V_O–La_Hf defect associate at the (011) wall between head-to-tail 90° domains in polar Pca2₁ Hf0.5Zr0.5O2, a twin that exchanges b and c, by the operation (a,c,b), cations ordered in planes that alternate along a, charge +1, defect at (0, 0, 0) and (0.25, -0.25, -0.25) of the non-polar parent's cell, 3-fold O site, one defect per 75 Å² of wall by r2SCAN+rVV10 → shortest bond of La (at its best place at the wall) 2.19 Å, Bader charge of La (at its best place at the wall) 2.12 e, shortest bond of La (in its preferred domain) 2.19 Å, Bader charge of La (in its preferred domain) 2.12 e
La in place of Hf paired with a vacancy of O at the 180° domain wall on (100) in polar orthorhombic (Pca21) HfO2, with the tetragonal pattern kept and the polar layers in register, charge +1, defect at (0.5, 0, 0.5) and (0.25, -0.25, 0.75) of the non-polar parent's cell, 3-fold O site, one defect per 51 Å² of wall by r2SCAN+rVV10 (remark: the defect changes its form as the wall passes) → shortest bond of La (in its preferred domain) 2.18 Å, Bader charge of La (in its preferred domain) 2.11 e